When the (11-20) surface of BaPdInGa (space group R3m) (6.7 Å film) is calculated with HSE06, the work function is 2.95 eV. We ran r²SCAN+SOC on AlTa2C MAX phase (space group P6_3/mmc, #194) and found that its density of states within about 0.4 eV of the Fermi level is 0.304 states/eV per atom. When rhodium incorporated on the strontium sublattice (17-fold site) in β-Sr2SiO4 (space group P2_1/c, #14) (substitution level 1/8) is calculated with PBE0, the calculated widest gap near the Fermi level is 3.478 eV, the calculated gap between filled and empty levels is 3.478 eV, the net spin moment of the cell is 3 μB and the largest spin moment on one atom is 2.392 μB. We ran PBEsol on palladium incorporated on the cobalt sublattice in Co2IrTi3 (space group P4/mmm, #123) (substitution level 1/8) (remark: doubtful) and found that its density of states within about 0.4 eV of the Fermi level is 1.027 states/eV per atom, its spin polarisation near the Fermi level is 1.98 %, its net spin moment of the cell is 0.982 μB and its largest spin moment on one atom is 0.831 μB. When gold incorporated on the silver sublattice (next to 8 Ag and 4 Sn) in Sn2Ag5 (space group P-1, #2) (substitution level 1/20) is calculated with PBEsol, the density of states within about 0.4 eV of the Fermi level is 0.305 states/eV per atom. We ran HISS on MgSrSi (space group Pnma, #62) and found that its calculated widest gap near the Fermi level is 0.494 eV and its calculated gap between filled and empty levels is 0.494 eV. When ZrTi5N (space group Cm) is calculated with r2SCAN, the density of states within about 0.4 eV of the Fermi level is 0.898 states/eV per atom and the energy of mixing from Zr6N and Ti6N in the P-31m structure is 27.49 meV/atom. We ran TASK on MgTe(100) (space group P4_2/mnm, #136) (film thickness 15.5 Å) and found that its electron affinity is 2.30 eV. We ran HSE06 on Ti substituting for Sc (next to 2 Hf, 9 Sc and 1 Zr) in Sc8Hf2Zr (space group P-1) (1 in 24) and found that its substitution energy is 0.24 eV. We ran optB88-vdW on NiIrCaP2(100) (space group I-4m2, #119) (film thickness 9.9 Å) and found that its work function is 3.87 eV. We ran r2SCAN on a neutral selenium-site vacancy in NaHSe (space group Ama2, #40) (24-site supercell, all Δμ = 0 relative to the elemental phases) and found that its formation energy is 2.28 eV. When the (100) surface of VCr8 (space group I4/mmm) (12.7 Å film) is calculated with HSE06 (remark: doubtful: a missing or small moment may come from starting with too little spin, or none), the density of states within about 0.2 eV of the Fermi level is 0.540 states/eV per atom. When a (100) slab of InPt4 (~9 Å thick ({310} of the parent cubic lattice), outermost Pt replaced by Ni) is calculated with HSE06, the density of states within about 0.2 eV of the Fermi level is 0.316 states/eV per atom, the spin polarisation near the Fermi level is -3.42 % and the largest spin moment on one atom is 1.451 μB. When lead incorporated on the aluminum sublattice in AlLiCs2Cl6 (space group Fm-3m, #225) (substitution level 1/4) is calculated with r2SCAN, the lattice constant a is 10.22 Å, the mean distance from the doped site to its 6 nearest neighbours is 2.686 Å and the change in volume per atom is 4.149 %. When a neutral copper-on-cobalt antisite defect in CuCo4Ta (space group F-43m, #216) (cell size N_atoms = 24) is calculated with HSE06 (remark: doubtful: the run may have ended in a false, metastable or unconverged electronic or spin state), the density of states within about 0.4 eV of the Fermi level is 0.403 states/eV per atom, the spin polarisation near the Fermi level is -12.45 %, the net spin moment of the cell is 23.39 μB and the largest spin moment on one atom is 2.004 μB. We ran r2SCAN on neutral interstitial oxygen in Al6CuTa (space group P4/mmm, #123) (cell size N_atoms = 32) and found that its largest shift of a host atom is 0.389 Å. We ran LDA on CoTiP(010) (space group Pnma, #62) (film thickness 7.0 Å) (remark: doubtful: it includes the strain energy of another functional's geometry) and found that its surface energy is 3.17 J/m2. We ran HSE06 on a neutral sulfur-on-selenium antisite defect in Mo3S5Se (space group P3m1, #156) (36-site supercell, all Δμ = 0 relative to the elemental phases) (remark: doubtful: it includes the strain energy of another functional's geometry) and found that its formation energy is -0.36 eV. When a neutral Ni vacancy in PdNiZn5 (space group P4/mmm) (28-atom cell, from the pure elements) is calculated with r²SCAN+rVV10, the formation energy is 0.85 eV. We ran r2SCAN on VMoMn4 (space group F-43m) and found that its density of states within about 0.4 eV of the Fermi level is 1.319 states/eV per atom. We ran r2SCAN on the (100) surface of VCr2Mn (space group I4/mmm) (4.0 Å film) (remark: doubtful: it includes the strain energy of another functional's geometry) and found that its surface energy is 3.25 J/m2. When BiCsSTe (space group R3m, #160) is calculated with PBEsol (remark: doubtful), the hole mass (harmonic mean over directions) is 0.621 m_e. We ran PBEsol on a neutral rhodium-site vacancy in RhPdCaGe2 (space group I-4m2, #119) (25-site supercell, all Δμ = 0 relative to the elemental phases) and found that its formation energy is 1.45 eV. When VZnInF6 (space group P312, #149) is calculated with PBEsol, the largest spin moment on one atom is 1.631 μB.